Calculated properties

According to r²SCAN, ZnMg$_5$ (Pmma) has an elastic constant (C11) of 82.3 GPa, an elastic constant (C12) of 27.9 GPa, an elastic constant (C13) of 23.9 GPa, an elastic constant (C22) of 62.0 GPa, an elastic constant (C23) of 30.9 GPa and an elastic constant (C33) of 81.9 GPa.